First-principles data

We ran PBEsol on tetragonal Pd3Ni4Ge4Si in #107 (+2% biaxial strain in the (001) plane, other dimensions held) and found that its density of states within about 0.4 eV of the Fermi level is 0.442 states/eV per atom, its energy relative to the unstrained cell is 10.63 meV/atom and its mean in-plane stress, positive in tension is 6.114 GPa.